Calculated properties

| formula | space group | case | theory | remark | result | lab value |
|---|---|---|---|---|---|---|
| manganese tin oxide MnSnO3 | No. 148 | using the MgSnO3 cell parameters | rigid-ion Morse (force field) | without LO-TO splitting | highest Γ-point phonon frequency 782 cm⁻¹ | - |
| alpha-Bi2O3 | - | +1.6% biaxial strain parallel to (001) | evGW0@PBEsol | - | computed lowest direct band-gap energy E_dir 3.588 eV | unstrained Bi2O3 (β, tetragonal, P-421c): band gap = 2.58 eV |
| CaY2Te3 | P-3m1 | - | PBEsol | - | cell volume per atom 29 Å3/atom | - |
| BaSr2S3 | Immm | - | SevenNet-l3i5 (machine-learned potential) | - | arithmetic mean of the Voigt and Reuss shear moduli 17.77 GPa; isotropic Young's modulus in the Voigt–Reuss–Hill (VRH) scheme 46.20 GPa; VRH Poisson's ratio 0.300; polycrystalline longitudinal elastic wave velocity v_l 4.168 km s⁻¹; polycrystalline shear wave velocity 2.229 km s⁻¹; Debye temperature derived from elastic moduli 234.4 K | - |
| La3Y3Zn3Al2Ga | No. 44 | - | TM | - | computed electronic band gap 0.0 eV | - |
| sodium lithium molybdenum fluoride NaLi2MoF6 | No. 148 | +1.5% strain applied along the [0001] axis | mBJ | - | max. atomic spin moment m_s 2.741 μB | - |
| La3YO4Br2I2 | No. 107 | - | SevenNet-l3i5+D3(BJ) (machine-learned potential) | - | bulk modulus B_0 31 GPa | - |
| Li2SOH2 | No. 31 | - | N12 | - | direction-averaged hole mass m_h (harmonic mean) 0.950 m_e; arithmetic mean of the Voigt and Reuss shear moduli 16.34 GPa; isotropic Young's modulus in the Voigt–Reuss–Hill (VRH) scheme 42.24 GPa; frequency of the highest optical mode at Γ in the computed cell 3809 cm⁻¹; VRH Poisson's ratio 0.292; polycrystalline longitudinal elastic wave velocity v_l 5.819 km s⁻¹ | - |
| ordered Na1.5Li0.5SrSe2 | No. 8 | - | r2SCAN | - | density 3.514 g cm⁻³; nearest-neighbor distance averaged over all atoms 2.840 Å; lattice parameter a 16.96 Å; b-axis length 4.535 Å; c-axis lattice parameter 7.864 Å; conventional unit cell angle β 117.6 degrees | - |
| GaSbO4 | No. 216 | - | WC | doubtful | direction-averaged hole mass m_h (harmonic mean) 2.225 m_e | - |
| NiCuZnAl intermetallic | No. 35 | - | SevenNet-0 (machine-learned potential) | - | cell volume per atom 13 Å3/atom | - |
| Cs2LiLuCl6 | Fm-3m | - | HSE06@PBE | - | computed lowest direct band-gap energy E_dir 6.814 eV | - |
| CsCl-type LuPd | - | - | PBEsol | without LO-TO splitting | highest Γ-point phonon frequency 116 cm⁻¹ | - |
| MgTiCuZn intermetallic | No. 216 | external pressure of 15 GPa | WC | - | computed electronic band gap 0.0 eV | - |
| hafnium palladium silver silicide HfPdAgSi2 | No. 119 | - | PBEsol | - | ρλ figure of merit for basal-plane transport 16.28 10⁻¹⁶ Ω m²; (ρλ)_c 13.90 10⁻¹⁶ Ω m²; VRH Poisson's ratio 0.377 | - |
| Li2YSbTe2Se2 | P2/m | - | r2SCAN+D3(BJ)-ATM | - | ε_∞ (isotropic average) 9.495; mean long-wavelength refractive index 3.081 | - |